Calculated properties

LiVS2 [P63/mmc] was studied in r²SCAN, where its largest local moment equals 1.19 μ_B, its J_s equals 0.00 T and its FM stabilisation energy against the most favourable competing order equals -70 meV per magnetic atom. Within r²SCAN+rVV10, ScIn5Se3S6 [P63cm] is found to have a m*_e along the lightest axis of 0.35 mₑ, an electron effective mass in the heaviest direction of 2.34 mₑ, an energy separation to the next conduction band at the CBM of 0.12 eV, a closest approach in energy of the next band to the lowest conduction band in the vicinity of the CBM of 0.00 eV, an energy separation between the CBM and the opposite-spin conduction band edge of 0.00 eV and a lowest hole effective mass in any crystal direction of 0.35 mₑ. Within r²SCAN, CoS (cobalt(II) sulfide) [F4̄3m] (temperature: 300) is found to have a four-phonon contribution to the total scattering rate of heat-carrying phonons at room temperature (BTE, r2SCAN) of 19.0 % and a r2SCAN BTE mean free path Λ_50 at 50% thermal conductivity accumulation at room temperature of 385.6 nm. Within Boltzmann equation in PET-MAD, on a structure that the potential relaxed and DFT didn't, CsRb₇Mg₂Bi₄ intermetallic [Immm] (temperature: 300) is found to have a mean frequency-normalised phonon linewidth at room temperature from MLIP-based Boltzmann transport of 11.92 %. Co2FeAu3O6 [C2/m] was studied in r²SCAN+U, where its modulus of rigidity equals 65 GPa and its E-modulus equals 174 GPa. Be₂SnGeP₄ [P4̄m2] (temperature: 300) was studied in r²SCAN, where its lattice thermal conductivity along the c axis at room temperature (BTE, r2SCAN) equals 27.64 W/m-K and its r2SCAN gain in phonon thermal conductivity at room temperature with all elements monoisotopic equals 20.4 %. Within r²SCAN, the (0 1 1) facet of yttrium indium oxide (Y₅In₂O₂) [Imma] is found to have a work function φ of 3.3 eV. Ti2Mo2N3 [I4/mmm] (spin-orbit: if heavy) was studied in anisotropic Eliashberg theory in r²SCAN, where its anisotropic Migdal–Eliashberg critical temperature T_c (r²SCAN, SOC-corrected where applicable) equals 6.6 K. The (100) surface of Cu3Ta7O19 [P-1] was studied in r²SCAN+U, where its γ_surf equals 1.2 J m-2. Within r²SCAN, the (112) surface of LiCaCuSiS4 [I-4] is found to have a γ_surf of 0.6 J m-2. W8Se9S16 [P-3] was studied in HSE, where its calculated energy band gap equals 1.6 eV. In₄O₆F [P4̄3m] was studied in r²SCAN+rVV10, where its ω_p,a equals 2.25 eV, its ħω_p,b equals 2.25 eV, its plasma frequency along the c axis equals 2.25 eV and its maximum plasma frequency over all directions equals 2.25 eV. CrSi2-type tantalum digermanide was studied in GGA-PBEsol, where its bulk modulus B equals 166 GPa. Within HSE, ScHf₂Ir₂PtSnBiTe [Imm2] is found to have a calculated direct band gap of 0.44 eV. Within r²SCAN+U, Ca2FeOsO6 [Cm] is found to have a modulus of rigidity of 78 GPa and an E-modulus of 204 GPa. La₆Ni₃Pd₃P₁₆S [P4̄3n] was studied in r²SCAN, where its theoretical density equals 5.60 g/cm³, its E_compound − E_competing phases equals 16 meV atom⁻¹, its cohesive energy (E_coh) equals 4.78 eV per atom and its DOS at the Fermi level equals 0.16 per eV per atom. yttrium scandium oxide (Y₂Sc₄O₉) [P6₃cm] (temperature: 300) was studied in r²SCAN, where its largest principal value of the r2SCAN BTE lattice thermal conductivity tensor at room temperature equals 6.78 W/m-K, its κ_L (avg., isotopically pure, 300 K, r2SCAN-BTE) equals 6.78 W/m-K, its four-phonon contribution to the total scattering rate of heat-carrying phonons at room temperature (BTE, r2SCAN) equals 4.7 %, its r2SCAN BTE mean free path Λ_50 at 50% thermal conductivity accumulation at room temperature equals 35.2 nm, its κ_L along a at room temperature (BTE, r2SCAN) equals 6.78 W/m-K and its lattice thermal cond. κ_latt ∥ b (T = 300 K, r2SCAN, Boltzmann eq.) equals 6.78 W/m-K. Within r²SCAN+rVV10, the Cs₂TeSeS (1 1 1) surface [Cc] is found to have a γ_surf of 0.3 J m-2. Within HSE, LaAgTi2O6 [R32] (wavelength: 193) is found to have a n(193 nm, HSE06) of 2.35 and an optical birefringence at a wavelength of 193 nm based on the HSE06 electronic structure of 0.021. HgGeS [Cmc21] was studied in HSE, where its calculated energy band gap equals 0.8 eV. Within TASK, Be5P4F10 [P-4m2] is found to have a calculated energy band gap of 5.5 eV. cesium magnesium mercury telluride (Cs₂MgHg₂Te₄) [Ibam] was studied in r²SCAN+rVV10, harmonic, where its lowest Γ-point optical phonon frequency (r2SCAN, negative if imaginary) equals -6 1/cm, its highest zone-centre mode frequency from r²SCAN, neglecting LO–TO splitting equals 266 1/cm, its min. cell-doubling phonon freq. (r2SCAN, imaginary as negative) equals 5 1/cm, its most negative vibrational frequency with the r2SCAN meta-GGA (0 if all frequencies are real) equals -6 1/cm and its highest frequency in the r²SCAN phonon dispersion equals 270 1/cm. KGeH₃ (potassium germyl) [Pnma] was studied in HSE, where its calculated energy band gap equals 3.4 eV. KNaCuAsS4 [I-4] was studied in r²SCAN, static, by perturbation theory, where its static powder d_eff equals 64.80 pm/V and its largest static nonlinear optical coefficient d for parallel polarisations equals 88.53 pm/V. Within r²SCAN, scandium titanium nitride (ScTi₂N₃) [P3̄m1] is found to have a theoretical density of 5.05 g/cm³, an E_compound − E_competing phases of 0 meV atom⁻¹, a cohesive energy (E_coh) of 6.65 eV per atom and a DOS at the Fermi level of 0.32 per eV per atom. Within r²SCAN, thulium magnesium sulfide (Tm₅Mg₂S₈) [I4/mmm] is found to have an optical transmission window width above the lowest-energy plasmon of 1.66 eV, a spectral width of the hyperbolic region of 0.02 eV, a metric chroma (C*) of 36, a CIELAB L* of 36, an a* of 36 and a colour coordinate b* of 3. Within Boltzmann equation in r²SCAN+U, AlMo(BO₃)₂ [R3̄] (temperature: 300, grain: 20) (remark: without scattering by spins) is found to have a directionally averaged κ_L at room temperature (BTE, r2SCAN+U) of 32.62 W/m-K, a smallest principal value of the lattice thermal conductivity tensor at room temperature from the Boltzmann transport equation with r²SCAN+U of 27.04 W/m-K, a ratio of maximum to minimum directional lattice thermal conductivity at room temperature from the Boltzmann transport equation with r2SCAN+U of 1.31 and a κ_l,avg at room temperature and grain size d = 20 nm from r²SCAN+U of 8.7 W/m-K. Within r²SCAN, the LaMg₃Sb₅Se₆S₆ (0 1 0) surface [Cm] is found to have a γ_surf of 0.5 J m-2. barium tantalum niobium oxide (Ba₂TaNbO₆) [Fm3̄m] was studied in r²SCAN+rVV10, where its ΔH_f equals -3.2 eV per atom. Within r²SCAN, La2AlI3 [P-3m1] is found to have a ΔH_f of -1.4 eV per atom. titanium tin oxide (Ti₃SnO₈) [P4̄m2] was studied in HSE, where its magnetic moment per atom equals 0.0 μB/atom. Within r²SCAN, the (1 0 0) facet of ZrSi₂ (zirconium disilicide) [P4₂/nmc] is found to have a γ_surf of 1.8 J m-2.